{"compound": "bilayer of α-In2Se3-type Ga2Te3 (fourfold side down) in AbBcA AbBcA stacking", "system": "sites labeled bottom to top, uppercase for anions and lowercase for cations", "method": "rev-vdW-DF2", "remark": "not checked against measurements; rough, as the gap is nearly or fully closed; a layer's own planes slip at some shifts, so it may keep its form only by symmetry; sensitive to the choice of valence shells", "energy above the AbBcA BcCaB stacking [meV per unit cell]": 121.40, "interlayer spacing d (between the facing atomic planes) [Å]": 4.122}